Within GGA-PBE, Al3Ag (Pm-3m) is found to have a calculated density of 4.624 g cm⁻³, a mean nearest-neighbour distance of 2.883 Å, an a of 4.078 Å, an avg. distance from Ag to its 12 NNs of 2.883 Å and an avg. distance from Al to its 12 NNs of 2.883 Å.

LiNaNb2O6 (R3m, #160) was studied in GGA-PBEsol, where its calculated density equals 4.199 g cm⁻³, its mean nearest-neighbour distance equals 1.956 Å, its a equals 5.539 Å, its unit-cell edge length c equals 13.92 Å, its avg. distance from Na to its 3 NNs equals 2.499 Å and its avg. distance from Li to its 3 NNs equals 2.035 Å.

ordered PdSe1.75S0.25 (R3, #146) was studied in GGA-PBE, where its calculated density equals 6.929 g cm⁻³, its mean nearest-neighbour distance equals 2.456 Å, its a equals 8.821 Å, its unit-cell edge length c equals 10.78 Å, its avg. distance from Se to its 4 NNs equals 2.567 Å and its avg. distance from S to its 4 NNs equals 2.506 Å.

As2Mg6PSb (Fmm2, #42) was studied in GGA-PBEsol, where its calculated density equals 3.063 g cm⁻³, its mean nearest-neighbour distance equals 2.634 Å, its a equals 8.681 Å, its b lattice parameter equals 8.862 Å, its unit-cell edge length c equals 12.64 Å and its avg. distance from P to its 6 NNs equals 2.595 Å.